Q: What does DFT-PBEsol give for Ba₂RuHgN (P4/mmm)?
A: The density of states within about 0.2 eV of the Fermi level is 0.508 states/eV per atom.

Task: estimate the DFT-PBEsol result for Na₆ZnSn₂ (C2/m).
Answer: density of states within about 0.2 eV of the Fermi level 0.107 states/eV per atom

Task: estimate the DFT (LDA) result for LiO₂ (Fm-3m).
Answer: density of states within about 0.2 eV of the Fermi level 0.663 states/eV per atom, mean Fermi velocity 6.364 10⁵ m/s and energy relative to the Pnnm structure 945.2 meV/atom

Task: estimate the DFT (LDA) result for TiNb2NiCu6 (P4mm).
Answer: density of states within about 0.2 eV of the Fermi level 0.800 states/eV per atom

Q: What does mBEEF give for A15 V3Pd (Pm-3n) (+1% uniaxial strain along [111])?
A: The density of states within about 0.2 eV of the Fermi level is 1.492 states/eV per atom.

Task: estimate the DFT-r2SCAN result for HfMo5 (Cmmm) (on the lattice of TiMo5).
Answer: density of states within about 0.2 eV of the Fermi level 0.428 states/eV per atom, shear modulus (Hill average) 118.9 GPa, Young's modulus (Hill average) 312.8 GPa, Poisson's ratio (Hill average) 0.315, longitudinal speed of sound in a polycrystal 6.144 km/s and transverse speed of sound in a polycrystal 3.191 km/s

Task: estimate the TASK result for Ta₅W₄Mo (P4/mmm).
Answer: density of states within about 0.2 eV of the Fermi level 0.672 states/eV per atom

Task: estimate the DFT-PBEsol result for Ti₂Nb₂Ge₃ (R-3m).
Answer: density of states within about 0.2 eV of the Fermi level 0.435 states/eV per atom